Calculated properties

With PBEsol (partly with r2SCAN force constants) + T-matrix and Boltzmann transport, we obtain for substitutional hydrogen on the phosphorus site (H<sub>P</sub>) in 3C-GaP (q = 0, H displaced into an interstitial–vacancy-like geometry, n<sub>def</sub> = 1 × 10²⁰ cm⁻³, T = 300 K, BTE-RTA) (remark: the same calculation in r2SCAN missed its lab check) a phonon frequency (below which 50% of the heat is carried) of 1.2 THz and a phonon mean free path (below which 50% of the heat is carried) of 590 nm.
With r²SCAN, we obtain for the oxygen–hydrogen complex (O<sub>i</sub>–H<sub>i</sub>) in ZnGaInO<sub>4</sub> (space group P2/m, no. 10) (row-ordered Ga/Zn, charge state -1) a Bader charge of O (one atom 0.5 Å from the defect's centre) of -1.26 e, a Bader charge of Zn (mean over 2 atoms 2.1 Å from the defect's centre) of 1.36 e, a Bader charge of Ga (one atom 2.1 Å from the defect's centre) of 1.97 e, a Bader charge of O (mean over 3 atoms 2.3 Å from the defect's centre) of -1.29 e, a Bader charge of O (mean over 2 atoms 2.5 Å from the defect's centre) of -1.31 e and a Bader charge of O (one atom 2.6 Å from the defect's centre) of -1.31 e.
Calculations on hexafluoroacetylacetone (enol) adsorbed on fluorinated wurtzite ZnO(10-10), with 11.9 F per nm² (coverage 0.75 per nm², reacted: split into C5HO2F6 (on Zn) and H (on O), 1 O-H bond opened) with HSE06-D3//r2SCAN+rVV10 (remark: not checked against measurements; the surface is metastable, as it has a lower form; other products may be lower) yield a reactive adsorption energy from the gas (negative if exothermic) of -0.93 eV.
With r2SCAN+rVV10, we obtain for NO adsorbed on 4H-SiC(0001), with one H on each top Si atom (coverage 1.02 per nm², intact) (remark: not checked against measurements; at best metastable, as a reacted form is lower in r2SCAN+rVV10) an adsorption energy (negative if bound) of -0.09 eV.
With rev-vdW-DF2 with spin-orbit coupling, we obtain for a parallel HfS<sub>2</sub> homobilayer with the stacking sequence AbC BcA (stacking listed bottom to top, anions in uppercase) (remark: not checked against measurements) a theoretical band gap of 0.96 eV.
With optB88-vdW//r2SCAN+rVV10, we obtain for the reaction [C2F3O2]* + HfCp(NMe2)3 → NMe2* + [C2F3O2]Hf(C5H5)(NMe2)2* (HfCp(NMe2)3 = (cyclopentadienyl)tris(dimethylamido)hafnium) at a full inhibitor layer of CF3COOH (bound by CF3COOH → C2O2F3* + ½ H2; 6.3 per nm²), less one molecule per cell, on clean ruthenium (0001) surface (simulation cell cross-section 1.57 nm²) (remark: not checked against measurements; from a constrained structure, not a true saddle) a transition-state energy (relative to the separated reactants) of 3.61 eV.
Calculations on a C atom (in C10H31N5Ta; bonded to 3 H and N; one of 10 alike) of reacted Ta(NMe2)5 (turned into C10H31N5Ta (with H from the slab, on O)) on non-crystalline SiO<sub>2</sub> carrying 4.1 OH per nm² of surface (surface coverage 0.69 nm⁻²) with r2SCAN ΔSCF on r2SCAN+rVV10 geometries (remark: its lab check passed, but had no case like this; one small patch, and a learned potential made the glass; the surface is metastable, as it has a lower form; other products may be lower) yield a core-level C 1s binding energy (from the vacuum level of the adsorbate-free surface, calibrated to one measured line) of 290.65 eV.
With transition-state theory on r2SCAN+rVV10, we obtain for the reaction O-H* + HfCl4 → O-HfCl3* + HCl at a full inhibitor layer of aniline (bound by aniline + OH* → C6H6N* + H2O; 3.9 per nm²), less one molecule per cell, on non-crystalline Ta<sub>2</sub>O<sub>5</sub> with 4.7 surface OH groups per square nanometer (A = 1.27 nm², P = 10 Pa) (remark: not checked against measurements; one patch of a glass that a learned potential made; the slab has a lower form; with estimated vibrations) a log10 of the net rate per site in s⁻¹, ignoring competing reactions (150 °C) of 2.5, a log10 of the net rate per site in s⁻¹, ignoring competing reactions (250 °C) of 2.1 and a log10 of the net rate per site in s⁻¹, ignoring competing reactions (350 °C) of 1.7.
Calculations on Cu in place of one Rh atom 5.2 Å below the Rh(110) surface with rev-vdW-DF2 yield a height of Cu above the clean surface's top atoms of -5.26 Å, a displacement of Cu from the lattice site of 0.03 Å, a distance from Cu to the nearest Rh of 2.65 Å, a Bader charge of Cu of 0.22 e and a largest displacement of a host atom of 0.03 Å.
Calculations on the reaction SiH2Cl2(g) → SiH2Cl* + Cl* (dissociative adsorption; SiH2Cl goes to the Ge atom and Cl to the Si atom) at two bonded surface atoms (bare Si and bare Ge) on otherwise H-covered Si(110) (1.25 nm² cell) with r2SCAN+rVV10 yield a length of the new Si-Ge bond in the product of 2.40 Å and a length of the new Cl-Si bond in the product of 2.09 Å.
Calculations on N_2O≡Si dangling bond near the Si(001)/Si<sub>2</sub>N<sub>2</sub>O interface (3.4 Å into the amorphous Si2N2O from interface 2, total charge 0, reaction: Si-F + H2O → Si-OH + HF) with r2SCAN + transition-state theory with a kT/h prefactor (remark: one path at one site in one model; not checked against measurements) yield a log10 of the zero-point-corrected forward rate per second (at 125 °C) of -4.8 and a log10 of the zero-point-corrected forward rate per second (at 400 °C) of 2.6.
Calculations on substitutional gallium on the aluminum site (Ga<sub>Al</sub>) in α-Al<sub>2</sub>O<sub>3</sub> (space group R-3c, no. 167) (1E20 defects/cm3 of charge -2, Ga relaxes away from the ideal site, phonon scattering by carriers not included) with HSE06 (partly with r2SCAN force constants) + T-matrix and Boltzmann transport (remark: the same calculation in r2SCAN missed its lab check on dopants that give free carriers; the defect's scattering is probably a little low; may not be converged in the phonon mesh) yield a lattice thermal conductivity at 300 K (perpendicular to c) of 25.4 W/(m K) and a lattice thermal conductivity at 300 K (along c) of 26.0 W/(m K).
Calculations on one Ne atom in amorphous Si<sub>3</sub>N<sub>4</sub> network (static geometry at the minimum-energy site of one simulation cell, centre 2.35 Å from the closest atom of the guest-free glass, closest contact Ne···N = 2.45 Å) with r2SCAN+rVV10 (remark: a learned potential made the glass) yield a Bader charge of Ne of -0.06 e, a largest displacement of an atom of the glass of 0.11 Å and a strain energy of the glass of 0.06 eV.
With LAK on r2SCAN geometries, we obtain for an O atom (bonded to 4 In; 2.84 Å from the defect) at interstitial H (charge -1; as a hydroxyl; nearest metals In at 2.6 Å, In at 2.7 Å, In at 2.8 Å, In at 2.8 Å and In at 3.1 Å) in amorphous In2O3 (remark: such values missed their lab check; a learned potential made the glass; it may ionize in a larger cell; metals trap two of the electrons, and in HSE06 such forms are almost never as stable as charge +1; includes a lasting rearrangement of the glass; the sign means little, as η is near 1) a quadrupole coupling C_Q of ¹⁷O of 1.96 MHz.
With r2SCAN with HSE06 band edges, we obtain for substitutional rhodium on the gallium site (Rh<sub>Ga</sub>) in CuAu-ordered AlGaAs<sub>2</sub> (alloy with ordered site occupancies) (remark: less sure for a partly filled d or f shell; a charge may not be stable) a transition level above valence band (+2/+1) of 0.18 eV, a transition level below conduction band (+2/+1) of 1.67 eV, a transition level above valence band (-1/-2) of 1.81 eV and a transition level below conduction band (-1/-2) of 0.04 eV.
Calculations on an O atom (bonded to 4 Zn; 3.90 Å from the defect) at an O vacancy (charge +2; the missing O was bonded to 4 Zn; nearest metals Zn at 2.1 Å, Zn at 2.3 Å, Zn at 2.3 Å, Zn at 2.4 Å and Zn at 2.9 Å) in amorphous Ga-Zn oxide (Ga:Zn = 1:5) with r²SCAN (remark: such values missed their lab check; a learned potential made the glass) yield a quadrupole coupling C_Q of ¹⁷O of -1.82 MHz and a field-gradient asymmetry η of 0.36.
With rev-vdW-DF2, we obtain for the reaction Rh(C2H4)2(Cp)* → Rh(C2H4)2* + (Cp)* on Si-terminated MnP-type RhSi(011) (axes b < a < c) (remark: this method missed its lab check; DFT didn't follow the whole path; the saddle is mainly another motion than the bond's breaking) an activation barrier from the adsorbed reactant of 0.61 eV and an energy of the transition state relative to the gas-phase reactant of -0.35 eV.
Calculations on an O atom (bonded to 3 In at 2.03 to 2.09 Å) in amorphous InGaZnO_x (In/Ga/Zn molar ratio 5/1/6) (undefected host, quenched structure no. 4) with LAK on r2SCAN geometries (remark: such values missed their lab check; a learned potential made the glass) yield a quadrupole coupling C_Q of ¹⁷O of 3.16 MHz.
Calculations on the gas-phase dissociative electron attachment e⁻ + SiH2(SMe) → SiH2 + SMe⁻ with CCSD(T)//ωB97X-D3(BJ) (remark: not checked against measurements) yield a thermochemical threshold energy at 0 K of 0.88 eV.
Calculations on polar orthorhombic (Pca21) HfO<sub>2</sub> with Ti on 12.5% of the cation sites ((111)-oriented film at -2% biaxial strain, single Hf<sub>28</sub>Ti<sub>4</sub>O<sub>64</sub> special quasirandom structure) with r2SCAN+rVV10 yield a density of 10.162 g/cm³ and an effective polar phonon frequency of 314 cm-1.
Calculations on HfCl<sub>4</sub> on the bare IrO<sub>2</sub>(110) surface (coverage 0.83 per nm², reacted: split into HfCl3 (on Ir and O) and Cl (on Ir), 1 Hf-Cl bond opened) with rev-vdW-DF2 (remark: the same calculation in r2SCAN+rVV10 missed its lab check; the thin slab distorts; other products may be lower) yield a reactive adsorption energy from the gas (negative if exothermic) of -5.15 eV.
Calculations on the elementary step CH<sub>3</sub>CCH* + * → CH<sub>2</sub>CCH* + H* on Mo(321) with optB88-vdW//rev-vdW-DF2 (remark: the same calculation in rev-vdW-DF2 missed its lab check) yield an activation barrier from the adsorbed reactant of 0.58 eV and an energy of the transition state relative to the gas-phase reactant of -3.01 eV.
With LDA, we obtain for erbium-doped HfO<sub>2</sub> in the polar Pca2_1 phase, Er on 6.25% of cation sites with compensating V_O on 1.56% of O sites ((001)-oriented film at -2% biaxial strain, single Hf<sub>30</sub>Er<sub>2</sub>O<sub>63</sub> special quasirandom structure) (remark: not checked against measurements) a mean static permittivity (at fixed strain) of 20.0, a static permittivity normal to the film (at fixed strain) of 21.3, a mean optical permittivity of 5.11, a static permittivity along the long axis a (at fixed strain) of 17.6, a static permittivity along b (at fixed strain) of 21.1 and a static permittivity along the polar axis c (at fixed strain) of 21.3.
Calculations on the reactant complex of the gas-phase reaction MoCl5 + SiF(OSiH3)3 → MoCl4F + SiCl(OSiH3)3 (doublet; second reactant: a molecular model of a fluoride; surface modeled: silica) with ωB97X-D3(BJ) yield an entropy at 298 K and 1 bar relative to the separated reactants of -190.9 J/(mol K), a total Hirshfeld charge on the first reactant's atoms of 0.02 e and a net spin population on the first reactant's atoms of 0.99.